Simulation summary

At the HSE06 + SOC level, holes in RbH2PO4·H2O [P21/c] (remark: The holes are so heavy that they may hop rather than move in bands, which the calculation assumes) shows a Seebeck coefficient at 900 K (doping 1e+18 per cm³) of 885 μV/K, a Seebeck coefficient at 900 K (doping 1e+19 per cm³) of 687 μV/K, a Seebeck coefficient at 900 K (doping 1e+20 per cm³) of 488 μV/K and a Seebeck coefficient at 900 K (doping 1e+21 per cm³) of 290 μV/K.
According to HSE06 + SOC, n-type carriers in tetragonal Cd3BeTe4 [I-42m, no. 121] has a Seebeck coefficient at 900 K (doping 1e+18 per cm³) of -386 μV/K, a Seebeck coefficient at 900 K (doping 1e+19 per cm³) of -201 μV/K and a Seebeck coefficient at 900 K (doping 1e+20 per cm³) of -96 μV/K.
At the r²SCAN + SOC level, electrons in Cu2WTe4 [I-42m] (remark: The undoped crystal's own electrons and holes change the coefficient by 10 μV/K or more up to 10¹⁸ per cm³ at 600 K and up to 10¹⁹ at 900 K, and the second set's often at heavier doping and lower temperature too. Those values, of which some even have their sign reversed, hang on the gap, and on giving electrons and holes the same relaxation time. r2SCAN usually makes a gap too narrow. HSE06 gives these bands a gap of 0.95 eV) shows a Seebeck coefficient at 900 K (doping 1e+18 per cm³) of 204 μV/K, a Seebeck coefficient at 900 K (doping 1e+19 per cm³) of -171 μV/K, a Seebeck coefficient at 900 K (doping 1e+20 per cm³) of -380 μV/K and a Seebeck coefficient at 900 K (doping 1e+21 per cm³) of -204 μV/K.
At the r²SCAN + SOC level, holes in Cu2Ga2Se3S [C2] (remark: The undoped crystal's own electrons and holes change the coefficient by 10 μV/K or more up to 10¹⁸ per cm³ at 900 K, and the second set's often at heavier doping and lower temperature too. Those values hang on the gap, and on giving electrons and holes the same relaxation time. r2SCAN usually makes a gap too narrow. HSE06 gives these bands a gap of 1.51 eV) shows a Seebeck coefficient at 900 K (doping 1e+18 per cm³) of 225 μV/K, a Seebeck coefficient at 900 K (doping 1e+19 per cm³) of 512 μV/K, a Seebeck coefficient at 900 K (doping 1e+20 per cm³) of 330 μV/K and a Seebeck coefficient at 900 K (doping 1e+21 per cm³) of 164 μV/K.
According to r²SCAN + SOC, holes in RbSnIO6 [P6322] (remark: The holes are so heavy that they may hop rather than move in bands, which the calculation assumes) has a Seebeck coefficient at 900 K (doping 1e+18 per cm³) of 858 μV/K, a Seebeck coefficient at 900 K (doping 1e+19 per cm³) of 660 μV/K, a Seebeck coefficient at 900 K (doping 1e+20 per cm³) of 462 μV/K and a Seebeck coefficient at 900 K (doping 1e+21 per cm³) of 264 μV/K.
According to HSE06 + SOC, electrons in KAs4O6(N3) [P6/mmm] has a Seebeck coefficient at 900 K (doping 1e+18 per cm³) of -620 μV/K, a Seebeck coefficient at 900 K (doping 1e+19 per cm³) of -424 μV/K, a Seebeck coefficient at 900 K (doping 1e+20 per cm³) of -245 μV/K and a Seebeck coefficient at 900 K (doping 1e+21 per cm³) of -135 μV/K.
At the r²SCAN + SOC level, p-type conduction in orthorhombic Ba3CaO4 [Amm2, no. 38] shows a Seebeck coefficient at 900 K (doping 1e+18 per cm³) of 811 μV/K, a Seebeck coefficient at 900 K (doping 1e+19 per cm³) of 613 μV/K, a Seebeck coefficient at 900 K (doping 1e+20 per cm³) of 415 μV/K and a Seebeck coefficient at 900 K (doping 1e+21 per cm³) of 226 μV/K.
At the r²SCAN + SOC level, electrons in SiO2 [I-42d] shows a Seebeck coefficient at 900 K (doping 1e+18 per cm³) of -560 μV/K, a Seebeck coefficient at 900 K (doping 1e+19 per cm³) of -362 μV/K and a Seebeck coefficient at 900 K (doping 1e+20 per cm³) of -176 μV/K.
According to r²SCAN + SOC, p-type conduction in orthorhombic BaIn [Cmcm, no. 63] (remark: The undoped crystal's own electrons and holes change the coefficient by 10 μV/K or more up to 10²¹ per cm³ at 300 K, up to 10²¹ at 600 K and up to 10²¹ at 900 K, and the second set's often at heavier doping and lower temperature too. Those values, of which some even have their sign reversed, hang on the overlap, and on giving electrons and holes the same relaxation time. r2SCAN can close a real gap. HSE06 gives these bands no gap) has a Seebeck coefficient at 900 K (doping 1e+18 per cm³) of -12 μV/K, a Seebeck coefficient at 900 K (doping 1e+19 per cm³) of -12 μV/K, a Seebeck coefficient at 900 K (doping 1e+20 per cm³) of -10 μV/K and a Seebeck coefficient at 900 K (doping 1e+21 per cm³) of -2 μV/K.
At the r²SCAN + SOC level, p-type conduction in scheelite-type SrMoO4 shows a Seebeck coefficient at 900 K (doping 1e+18 per cm³) of 857 μV/K, a Seebeck coefficient at 900 K (doping 1e+19 per cm³) of 659 μV/K, a Seebeck coefficient at 900 K (doping 1e+20 per cm³) of 461 μV/K and a Seebeck coefficient at 900 K (doping 1e+21 per cm³) of 264 μV/K.
According to r²SCAN + SOC, holes in In4SnS8 [R3m] (remark: The undoped crystal's own electrons and holes change the coefficient by 10 μV/K or more up to 10¹⁸ per cm³ at 600 K and up to 10¹⁹ at 900 K, and the second set's often at heavier doping and lower temperature too. Those values, of which some even have their sign reversed, hang on the gap, and on giving electrons and holes the same relaxation time. r2SCAN usually makes a gap too narrow. HSE06 gives these bands a gap of 1.26 eV) has a Seebeck coefficient at 900 K (doping 1e+18 per cm³) of -306 μV/K, a Seebeck coefficient at 900 K (doping 1e+19 per cm³) of 373 μV/K, a Seebeck coefficient at 900 K (doping 1e+20 per cm³) of 440 μV/K and a Seebeck coefficient at 900 K (doping 1e+21 per cm³) of 248 μV/K.
At the HSE06 + SOC level, n-type carriers in D024 HfPt3 [P63/mmc, no. 194] shows a Seebeck coefficient at 900 K (doping 1e+18 per cm³) of 1 μV/K, a Seebeck coefficient at 900 K (doping 1e+19 per cm³) of 1 μV/K, a Seebeck coefficient at 900 K (doping 1e+20 per cm³) of -2 μV/K and a Seebeck coefficient at 900 K (doping 1e+21 per cm³) of -17 μV/K.
At the HSE06 + SOC level, p-type conduction in tetragonal MgHgZn2S4 [I-42m, no. 121] shows a Seebeck coefficient at 900 K (doping 1e+18 per cm³) of 759 μV/K, a Seebeck coefficient at 900 K (doping 1e+19 per cm³) of 561 μV/K, a Seebeck coefficient at 900 K (doping 1e+20 per cm³) of 364 μV/K and a Seebeck coefficient at 900 K (doping 1e+21 per cm³) of 182 μV/K.
According to HSE06 + SOC, p-type conduction in vacancy-ordered double perovskite Rb2TiBr6 has a Seebeck coefficient at 900 K (doping 1e+18 per cm³) of 791 μV/K, a Seebeck coefficient at 900 K (doping 1e+19 per cm³) of 592 μV/K, a Seebeck coefficient at 900 K (doping 1e+20 per cm³) of 395 μV/K and a Seebeck coefficient at 900 K (doping 1e+21 per cm³) of 205 μV/K.
According to r²SCAN + SOC, p-type conduction in triclinic C3H10CaCl2N2O4 [P-1, no. 2] (remark: The holes are so heavy that they may hop rather than move in bands, which the calculation assumes) has a Seebeck coefficient at 900 K (doping 1e+18 per cm³) of 820 μV/K, a Seebeck coefficient at 900 K (doping 1e+19 per cm³) of 622 μV/K, a Seebeck coefficient at 900 K (doping 1e+20 per cm³) of 423 μV/K and a Seebeck coefficient at 900 K (doping 1e+21 per cm³) of 225 μV/K.
According to r²SCAN + SOC, electrons in AgBO2 [Cc] has a Seebeck coefficient at 900 K (doping 1e+18 per cm³) of -621 μV/K, a Seebeck coefficient at 900 K (doping 1e+19 per cm³) of -423 μV/K, a Seebeck coefficient at 900 K (doping 1e+20 per cm³) of -231 μV/K and a Seebeck coefficient at 900 K (doping 1e+21 per cm³) of -78 μV/K.